Simulation summary

Within r2SCAN meta-GGA, In substituting for Si in SiP2O7 (P21/c) (1 in 4) is found to have a total magnetic moment per cell of 1 μB and a largest single-site spin moment (m_max) of 0.111 μB.

V(Sb) (q = 0) (8-fold site) in Rb6AlSb3 (P21/m) (40-atom cell) was studied in r²SCAN+D4, where its total magnetic moment per cell equals 1 μB and its largest single-site spin moment (m_max) equals 0.182 μB.

V(N) (q = 0) (next to 3 In and 1 Sc) in ScIn4AlN6 (C2) (36-atom cell) was studied in r²SCAN+D3(BJ), where its total magnetic moment per cell equals 0.993 μB and its largest single-site spin moment (m_max) equals 0.083 μB.

Within r2SCAN meta-GGA, Eu(Ga) in rocksalt GaN (Fm-3m) (1 in 27) is found to have a total magnetic moment per cell of 6 μB and a largest single-site spin moment (m_max) of 6.125 μB.

Hf(V) in MnBiVO5 (P1) (1 in 4) was studied in GGA-PBEsol, where its total magnetic moment per cell equals 1 μB and its largest single-site spin moment (m_max) equals 3.985 μB.

Within GGA-PBEsol, a neutral Cs vacancy (site 1 of 3) in Cs3RbTe2 (P-4m2) (24-atom cell) (remark: doubtful: the moment doesn't fit the electron count, so bands are partly filled on this k-mesh) is found to have a total magnetic moment per cell of 0.799 μB and a largest single-site spin moment (m_max) of 0.101 μB.

Ir(Si) (4-fold site) in benitoite-type BaSi4O9 (1 in 8) was studied in PBEsol+SOC, where its total magnetic moment per cell equals 0.968 μB, its largest single-site spin moment (m_max) equals 0.507 μB and its maximum absolute local orbital moment equals 0.230 μB.

S substituting for N in C3N (Cmmm) (25% S) was studied in PBEsol+D3, where its total magnetic moment per cell equals 0.931 μB and its largest single-site spin moment (m_max) equals 0.206 μB.

Cl(i) (q = 0) in argyrodite Li6PO5Cl (52-atom cell) was studied in DFT-LDA, where its total magnetic moment per cell equals 1 μB and its largest single-site spin moment (m_max) equals 0.356 μB.

Within r2SCAN meta-GGA, N substituting for O in LiFeC2O6 (R-3) (1 in 24) (remark: not the ground state) is found to have a total magnetic moment per cell of 19 μB and a largest single-site spin moment (m_max) of 4.106 μB.

Within SOGGA, As-site vanadium (3-fold site) in As2Se3 (C2/m) (1 in 12) is found to have a total magnetic moment per cell of 2 μB and a largest single-site spin moment (m_max) of 1.860 μB.

V(Cr) (q = 0) in Ti3CrN4 (R-3m) (32-atom cell) was studied in HSEsol, where its total magnetic moment per cell equals 7.337 μB and its largest single-site spin moment (m_max) equals 2.374 μB.

Rh(Si) in MgCu2SiSe4 (Pmn21) (1 in 4) was studied in GGA-PBEsol (remark: doubtful: the moment doesn't fit the electron count, so bands are partly filled on this k-mesh), where its total magnetic moment per cell equals 0.780 μB and its largest single-site spin moment (m_max) equals 0.280 μB.

Nb(Te) (q = 0) in NbTeBr3 (P2/c) (40-atom cell) was studied in r²SCAN+D3(BJ), where its total magnetic moment per cell equals 1 μB and its largest single-site spin moment (m_max) equals 0.733 μB.

Within MS2, Au substituting for Te (6-fold site) in Te4O9 (R-3) (1 in 8) is found to have a total magnetic moment per cell of 1 μB and a largest single-site spin moment (m_max) of 0.080 μB.

Within r²SCAN+D3(BJ)-ATM, Ta(Ge) in chalcopyrite ZnGeAs2 (6.25% Ta) is found to have a total magnetic moment per cell of 1 μB and a largest single-site spin moment (m_max) of 0.511 μB.